Calculated properties

With r²SCAN0, we obtain for hexagonal Cs4Na2SbP (P-6m2) a calculated energy gap of 1.76 eV.